First-principles data

Crystal; Space group; Functional; Remark; Result
Na₃AuSe₂; R-3c; GW (G0W0@HSE06); -; calculated minimum direct energy gap 4.314 eV
TaCr₂Mn; F-43m; DFT (LDA); without LO-TO splitting; highest phonon wavenumber at q = 0 (without LO–TO splitting) 285 cm^-1
YHf₂N₃; P-3m1; RPA@r²SCAN; -; heat of formation -1.85 eV per atom
ZrV₄W; F-43m; r²SCAN+SOC; -; average volume per atom 15.2 Å^3/atom